Simulation summary

According to HSE06//r²SCAN+rVV10, the reaction HCl(g) → HCl(surface, split or whole) on HCl-modified α-MoO3(010) (5.4 molecules/nm² adsorbed on the bare surface) (1.29 nm² cell) (remark: not checked against measurements; a rebuilt layer, which a real surface needn't reach; the slab may be too thin) has a mean reaction energy (from zero up to this coverage) of -0.22 eV and a mean reaction energy (from 3.1 per nm² up to this coverage) of -0.28 eV.

At the RPBE level, V_O near the nitrided SiO2/polar-face 4H-SiC interface (2.3 Å into the amorphous SiO2 from interface 1, the Si face, (0001), of 4H-SiC against nitrided SiO2, total charge 0, reaction: among the atoms of Si-Si + HF, a step that breaks Si-Si and F-H and forms Si-H, Si-H and Si-F) (remark: one path at one site in one model; not checked against measurements) shows a reaction energy (final less initial state) of 0.48 eV.

According to LAK on r²SCAN geometries, an O atom (neighbours In at 2.07 Å (which has 5 O), In at 2.18 Å (6 O), In at 2.18 Å (6 O); 1.93 Å from the defect) at an O vacancy (charge +2; the missing O was bonded to 4 In; nearest metals In at 2.1 Å, In at 2.2 Å, In at 2.5 Å, In at 2.7 Å and In at 3.0 Å) in a-InGaZnO (In:Ga:Zn = 10:1:1) (remark: such values missed their lab check; a learned potential made the glass; includes a lasting rearrangement of the glass) has a quadrupole coupling C_Q of ¹⁷O of 3.84 MHz and a field-gradient asymmetry η of 0.35.

According to DD-PBE0 on HSE06 geometries, Ir at the Ga position (IrGa) in GaAs (charge 0, spin 1, about Cs symmetry, nucleus: As with 4 Ga at 2.45 to 2.46 Å, 6.19 Å from the atom with the most spin, mean of 4 alike) (remark: the ground state is unsure) has a quadrupole coupling eQVzz/h of ⁷⁵As of 7.00 MHz and a net spin on the atom (in its Voronoi cell) of 0.022 electrons.

According to transition-state theory on PBE0-D3(BJ) on r²SCAN+rVV10 geometries, one Ne atom in amorphous SnO2 (remark: not checked against measurements; a learned potential made the glass; uncertain by an order of magnitude or more; a real film may be far more permeable) has a log10 of the permeability in mol/(m s Pa) (dilute gas, 25 °C, median over 5 cells) of -62.5, a log10 of the permeability in mol/(m s Pa) (dilute gas, 200 °C, median over 5 cells) of -44.6 and a log10 of the permeability in mol/(m s Pa) (dilute gas, 400 °C, median over 5 cells) of -35.6.

According to DD-r²SCAN, vanadium at the B position in BN [F-43m, no. 216] (net spin 2 μB at charge 0 and 3 μB at charge -1) (remark: such values missed their lab check) has a relaxation energy (charge 0, from the geometry of charge -1) of 0.55 eV, a Huang Rhys factor (charge 0, from the geometry of charge -1) of 6.8, an effective phonon energy (charge 0, along the 0/-1 configuration coordinate) of 69 meV, a relaxation energy (charge -1, from the geometry of charge 0) of 0.53 eV, a Huang Rhys factor (charge -1, from the geometry of charge 0) of 6.5 and an effective phonon energy (charge -1, along the 0/-1 configuration coordinate) of 68 meV.

According to r²SCAN+rVV10, a surface Si atom (bonded to 4 N; 0.6 Å below the adsorbate-free surface's top heavy atom) beside reacted NF3 (split into N (on N) and 3 × F (on Si)) on pristine (0001) facet of β-phase Si3N4 (coverage 0.67 per nm²) (remark: the surface is metastable, as it has a lower form; other products may be lower) has a shortest bond length Si-N of 1.69 Å and a longest bond length Si-N of 1.90 Å.

At the RPA on r²SCAN's orbitals level, an extra Ti atom in amorphous HfAl2O5 (charge +4, mean over cells) (remark: not checked against measurements; a learned potential made the glass; a lower path may be missing; from 1 of 2 cells) shows a change from r2SCAN in the barrier to migrate 10 Å from its lowest site of 0.14 eV.

At the RPBE on r²SCAN+rVV10 geometries level, an orthorhombic (Pca2_1) Hf0.5Zr0.5O2(001) ferroelectric capacitor with Ta(110) electrodes at zero bias (8 cation planes thick, ordered alloy, bcc Ta strained to fit the film, abrupt single-domain model, polarization counted from cubic fluorite, polarized from bottom to top, with one O moved from the film's outermost layer into the electrode at the bottom interface, one per 79 Å², neutral cell) (remark: the same calculation in r2SCAN+rVV10 missed its lab check) shows an energy to move that O into the electrode of 1.13 eV.

At the RPBE ΔSCF on r²SCAN+rVV10 geometries level, a surface Ir atom (bonded to H and 9 Ir; level with the adsorbate-free surface's top heavy atom; one of 2 alike) beside reacted SiH2(NHtBu)2 (split into C8H20N2Si (on Ir) and 2 × H (on Ir)) on pristine Ir(111) (coverage 0.63 per nm²) (remark: its lab check passed, but had no case like this; other products may be lower) shows a core-level Ir 4f7/2 binding energy (from the Fermi level, calibrated to one measured line) of 60.35 eV and a core-level Ir 4f7/2 binding-energy shift (relative to the substrate's own line) of -0.46 eV.

According to HISS, extra H atom at an interstitial site near the amorphous La2O3/amorphous SiO2 interface (5.3 Å into the amorphous La2O3 from interface 2, bonded to 1 O at charge +1, bonded to 3 La at charge -1, Fermi level at the VBM of amorphous La2O3, against H2 molecules) (remark: one site in one model; not converged with the cell's size; not checked against measurements) has a formation energy (charge -1) of 3.67 eV.

According to ωB97M-V/SMD//B3LYP-D4, the aqueous reaction in which H2O2 combined with HCl oxidizes the silicon–silicon bond of SiHF2-SiH3 (a molecular model of silicon) (3 further explicit waters, etchant at 1 mol/L, its parts already together, multistep oxidation) (remark: this method missed its lab check) has a gas-phase electronic part of the Gibbs energy barrier at 25 °C of 72.9 kJ/mol, a continuum solvation part of the Gibbs energy barrier at 25 °C of -49.3 kJ/mol, a zero-point part of the Gibbs energy barrier at 25 °C of 1.3 kJ/mol, a thermal enthalpy part of the Gibbs energy barrier at 25 °C of -0.3 kJ/mol and an entropic (-TΔS) part of the Gibbs energy barrier at 25 °C of 52.4 kJ/mol.

At the r2SCAN level, Ag at the Zr position (AgZr) in m-ZrO2 (net spin 0 μB at charge +1 and 1 μB at charge 0) (remark: the same atoms are lower as another defect; the spin is unsure; one charge is never the lowest (negative U)) shows a mass-weighted displacement ΔQ between the charge states (+1/0) of 3.73 amu^½ Å and a largest displacement of an atom between the charge states (+1/0) of 0.65 Å.

According to r²SCAN with HSE06 band edges, an interstitial Mn atom (Mn_{i}) in cubic Y2O3 [Ia-3, no. 206] (remark: a lower state may be missing; an unsure finite-size correction; such peaks were too low in GaN) has an emission peak if radiative (electron capture at charge +3) of 1.92 eV.

At the HSE06 ΔSCF on r²SCAN+rVV10 geometries level, a surface Hf atom (bonded to 3 O and 5 F, and to N of the adsorbate; 1.6 Å below the adsorbate-free surface's top heavy atom) beside intact adsorbed Zr(NMe2)4 on fluorinated m-HfO2(-111) at a coverage of 18.3 F atoms nm⁻² (coverage 0.76 per nm²) (remark: its lab check passed, but had no case like this; the surface is metastable, as it has a lower form; its calibration, in a metal, may not carry over; a bond of the surface opens; less sure, as electrons probably drifted into a level that the hole pulls down; less sure for a transition metal in a compound) shows a core-level Hf 4f7/2 binding energy (from the vacuum level of the adsorbate-free surface, calibrated to one measured line) of 25.14 eV.

According to r²SCAN+rVV10//rev-vdW-DF2, the reaction MoCp(CO)2* → Mo(CO)2* + (Cp)* on Mo(110) precovered with 11.4 O per nm² (1.75 nm² cell) (remark: the same calculation in rev-vdW-DF2 missed its lab check on clean surfaces' barriers; the layer has a lower arrangement that the search missed; the barrier may be far too high, as the path may not begin at the reactant's lowest pose; the surface itself rearranges; the layer rearranges into a higher form than its reference, and a lower one may exist; the saddle is mainly another motion than the bond's breaking; the clean surface's cell may differ in width) has an energy of the transition state less that on the clean surface, both relative to the gas of 3.34 eV.

At the r²SCAN on HSE06 geometries level, a vacancy of Al next to interstitial H in theta-Al2O3 [C2/m] (charge -1, spin 1/2, on the Al site with 4 O at a mean 1.77 Å, about Cs symmetry, nucleus: Al with 4 O at 1.75 to 1.80 Å, 4.32 Å from the atom with the most spin, mean of 2 alike) (remark: the isotropic part lacks core polarization) shows an isotropic ²⁷Al hyperfine coupling a of 0.66 MHz and an axial ²⁷Al hyperfine coupling b (A∥ = a + 2b) of 0.34 MHz.

According to rev-vdW-DF2, Si_ad on free-standing ML WSi2N4 (remark: not checked against measurements) has a binding energy of the free neutral atom to the sheet (positive if bound) of 0.80 eV.

At the rev-vdW-DF2 level, CH3CHI* → CH2CHI* + H* on Cu(111) (remark: this method missed its lab check; only an estimate, as no saddle converged; further bonds break past the saddle) shows an activation barrier from the adsorbed reactant of 1.38 eV.

According to HSE06, C at the Se position (CSe) in cristobalite-like GeSe2 [I-42d, no. 122] (remark: a charge may not be stable; a further charge may be stable) has a highest stable charge of 2 e.

At the r²SCAN+rVV10 level, the reaction H* + H* → H2(g) (recombinative desorption) at neighbouring atoms of two dimers in one row (Si-H and Si-H) on H-covered Si0.25Ge0.75(001)-2×1, strained to the lattice of Si (−3.0%) (2.36 nm² cell) (remark: its k-points omit Γ, so the gap may be too wide; one random arrangement of the alloy) shows a highest occupied level of the slab (before the step, relative to vacuum) of -4.96 eV, a lowest unoccupied level of the slab (before the step, relative to vacuum) of -3.17 eV and a highest occupied level of the slab (after the step, with any gaseous product gone, relative to vacuum) of -4.96 eV.

According to ωB97M-V/SMD//B3LYP-D4, the aqueous cleavage of the W-O bond of WO2(OH)-OWO2OH (a cluster model of WO3) by acid hydrolysis with H3O⁺ (2 further explicit waters, etchant at 1 mol/L, hydrolysis) (remark: this method missed its lab check; includes the metal's uptake of water; the metal may hold too few waters; forms with a further bridge, which can be much lower, were left out) has an electronic energy of the reactant complex relative to the separated reactants of -85.3 kJ/mol, an electronic energy of the transition state relative to the separated reactants (W-O breaks) of -51.0 kJ/mol and an electronic energy of the product complex relative to the separated reactants of -50.2 kJ/mol.

According to HISS, a substitutional vanadium impurity in diamond (C) (net spin 0 μB at charge +1 and 1 μB at charge 0) (remark: such values missed their lab check) has a vertical emission energy if radiative (electron capture at charge +1) of 3.76 eV, a vertical photoionization energy (electron release from charge 0) of 4.88 eV, a vertical emission energy if radiative (hole capture at charge 0) of 1.14 eV and a vertical photoionization energy (hole release from charge +1) of 2.26 eV.

According to r2SCAN, an O atom (bonded to 1 In and 2 Ga; 2.71 Å from the defect) at an O vacancy holding one H (charge -1; as H on metal; the missing O was bonded to 1 In and 2 Ga; nearest metals In at 1.5 Å, Ga at 2.1 Å, Ga at 2.1 Å, In at 3.2 Å and Ga at 3.4 Å) in amorphous In-Ga-O with In:Ga = 2:1 (remark: such values missed their lab check; a learned potential made the glass; the structure isn't a minimum in HSE06; it may ionize in a larger cell; metals trap two of the electrons, and in HSE06 such forms are almost never as stable as charge +1) has a quadrupole coupling C_Q of ¹⁷O of -4.42 MHz and a field-gradient asymmetry η of 0.86.